When orthorhombic FNbO₄Zr (P222₁) is calculated with DFT (r2SCAN), the G is 68 GPa and the E is 178 GPa. We ran r²SCAN+rVV10 on KNa2VO4 (I-42m) and found that its total magnetic moment per atom is 0.0 μB per atom.